First-principles data

the Bi1 Rb1 Sn1 (110) surface (space group #20) was studied in r²SCAN, where its surface energy γ equals 0.18 J m-2.
Pt3Si4 (space group Pnma) was studied in r²SCAN, where its mass density equals 10.47 g/cm³, its ΔE vs. competing phases equals 111 meV/atom, its crystal binding energy relative to isolated atoms equals 5.58 eV atom⁻¹ and its electronic DOS g(EF) equals 0.22 per eV per atom.
Within Boltzmann equation in r2SCAN, Cr1 Li1 O2 (space group #62) (temperature: 300, grain: 20) (remark: without scattering by spins) is found to have an average lattice thermal conductivity at 300 K from the Boltzmann transport equation with r2SCAN of 14.59 W m-1 K-1, a smallest principal value of the lattice thermal conductivity tensor at 300 K from the Boltzmann transport equation with r²SCAN of 11.80 W m-1 K-1, a ratio of κL in the most conductive direction to that in the least conductive at 300 K (Boltzmann transport, r²SCAN) of 1.67 and an isotropically averaged lattice contribution to the thermal conductivity at 300 K for a crystallite size of 20 nm (Boltzmann equation, r2SCAN functional) of 6.64 W m-1 K-1.
RbNaNb2Se4 (space group P63/mmc) was studied in TASK, where its calculated VBM–CBM gap equals 1.09 eV.
Within r²SCAN, F4 Lu1 Rb1 (space group #14) (remark: without LO-TO splitting) is found to have a highest-frequency Γ mode without LO–TO splitting of 523 1/cm.
Ba2 Co1 N2 Na1 (space group #136) was studied in r²SCAN, where its mass density equals 4.89 g/cm³, its ΔE vs. competing phases equals 43 meV/atom and its crystal binding energy relative to isolated atoms equals 3.70 eV atom⁻¹.
the As7 B55 Be1 Si7 (110) surface (space group #1) was studied in r2SCAN+rVV10 (remark: may be polar), where its surface energy γ equals 2.84 J m-2.
Cr3 Fe1 O12 Tb4 (space group #10) was studied in Boltzmann equation in r2SCAN+rVV10, where its Wigner coherence term as a fraction of the total lattice thermal conductivity at 300 K (r2SCAN, Boltzmann transport) equals 4.32 % and its average phonon linewidth-to-frequency ratio at 300 K from the Boltzmann transport equation with r2SCAN equals 1.86 %.